First-principles data

[ωB97M-V//ωB97X-D3(BJ)] gas-phase dissociation GeH2(OMe)2⁺ → GeH(OMe)2 + H⁺ (remark: not checked against measurements): dissociation energy (T = 0 K) = 7.46 eV
[HSE06-D3//r²SCAN+rVV10] SiHMe3 adsorbed on β-Si3N4(0001) with 6.0 NH2 and 6.0 NH per nm², non-dissociative adsorption, θ = 0.67 nm⁻² (remark: not checked against measurements): adsorption energy (negative if bound) = -0.47 eV
[PBEsol on rescaled r²SCAN geometries (VASP)] cubic Si (space group Fd-3m, no. 227), O interstitial at the (111) coherent twin boundary, net charge 0, measured from its minimum-energy position in the bulk (remark: not checked against measurements): relative energy of the site adjacent to 2 silicon atoms at a distance of 0.0 Å from the middle of the fault = 0.012 eV
[r2SCAN meta-GGA] amorphous indium gallium zinc oxide with an atomic ratio of In:Ga:Zn = 1:3:2, Zn atom (bonded to 5 O at 2.02 to 2.43 Å), quenched sample no. 7, free of defects (remark: such values missed their lab check; a learned potential made the glass): C_Q(⁶⁷Zn) = -15.8 MHz, η (EFG) = 0.39
[r2SCAN meta-GGA] amorphous indium gallium zinc oxide with an atomic ratio of In:Ga:Zn = 5:1:3, Zn atom (bonded to 4 O; 3.84 Å from the defect) at an O vacancy (charge 0; the missing O was bonded to 4 In; nearest metals In at 1.8 Å, In at 2.2 Å, In at 2.3 Å, In at 2.5 Å and In at 3.7 Å) (remark: such values missed their lab check; a learned potential made the glass): C_Q(⁶⁷Zn) = 23.3 MHz, η (EFG) = 0.54
[ωB97M-V//r²SCAN+rVV10] N2 adsorbed on amorphous SiO2 with 4.1 Si-CH3 per nm², coverage 0.69 per nm², intact (remark: not checked against measurements; one small patch, and a learned potential made the glass): adsorption energy (negative if bound) = -0.20 eV
[transition-state theory on r²SCAN+rVV10] a-Al2O3 with a surface OH coverage of 7.2 per nm², MoCl5 adsorbed on a full inhibitor layer of hexafluoroacetylacetone (enol) (bound by Hhfac + OH* → C5HO2F6* + H2O; 2.7 per nm²), less one molecule per cell,, slab cell with a surface area of 1.11 nm² (remark: not checked against measurements; one patch of a glass that a learned potential made; the slab has a lower form; with estimated vibrations): molecular desorption activation energy from the local Arrhenius slope at 400 °C = 1.00 eV, log10 of the desorption prefactor of the molecularly adsorbed species in s⁻¹ at 400 °C = 18.1, log10 of the molecular desorption rate constant in s⁻¹ at 250 °C = 8.5, log10 of the molecular desorption rate constant in s⁻¹ at 400 °C = 10.6, log10 of the molecular desorption rate constant in s⁻¹ at 550 °C = 12.0
[DFT (PBEsol)] B20 CoSi, substitutional Ag on the Co site (remark: not checked against measurements): ΔE^f (hydrostatic, ΔV/V0 = -1.5%) = 196 meV, ΔE^f (hydrostatic, ΔV/V0 = +1.5%) = -188 meV, formation energy relative to the unstrained crystal at -2% biaxial strain in the (001) plane = 330 meV, formation energy relative to the unstrained crystal at +2% biaxial strain in the (001) plane = -292 meV, strain-induced shift in formation energy, uniaxial stress along [100], ε = -1% = 58 meV, strain-induced shift in formation energy, uniaxial stress along [100], ε = +1% = -54 meV
[r2SCAN meta-GGA] MgO (space group Fm-3m), Zn on Mg's site, in its lowest form at each charge (remark: not checked against measurements): relaxation volume of the defect with charge 0 = 0.9 Å^3, biaxial strain coefficient of the formation energy, (001) plane, tensile strain positive, charge state q = 0 = -13 meV/%, dE_f/dε (uniaxial stress ∥ [110], tensile ε > 0, q = 0) = -6 meV/%
[vdW-DF2] CH3 adsorbed on Ru(0001)-(2×2)-O with 0.25 ML O in hcp hollows, non-dissociative adsorption, θ = 0.99 nm⁻²: shortest bond from adsorbate C to surface Ru = 2.27 Å
[ωB97X-D3(BJ)] gas-phase ligand-exchange reaction IrF6 + TiCl4 → IrClF5 + TiCl3F: length of the newly formed Ir–Cl bond in the first product = 2.19 Å, MBO(Ir–Cl) for the new bond in the first product = 1.17, Hirshfeld partial charge on the Ir atom of the first product = 0.78 e, newly formed Ti–F bond distance in product 2 = 1.73 Å, BO_Mayer(Ti–F) of the new bond in product 2 = 1.03, Hirshfeld charge of the titanium atom in the second product = 0.52 e
[r2SCAN meta-GGA] amorphous In-Ga-Zn oxide (In:Ga:Zn = 2:1:3), In atom (neighbours O at 2.11, 2.13, 2.18, 2.22, 2.27 and 2.36 Å; nearest metal In at 3.07 Å; 4.39 Å from the defect) at an O vacancy holding one H (charge 0; as H on metal; the missing O was bonded to 2 In, 1 Ga and 1 Zn; nearest metals In at 1.7 Å, In at 1.8 Å, Ga at 2.5 Å, Zn at 2.6 Å and Zn at 3.2 Å) (remark: a learned potential made the glass; this form is never the stable one in HSE06): s-projected atomic spin population (PAW sphere) = -0.001 electrons, p-projected spin density integrated over the atomic PAW sphere = -0.001 electrons, nd↑ − nd↓ in the atom's PAW sphere = 0.000 electrons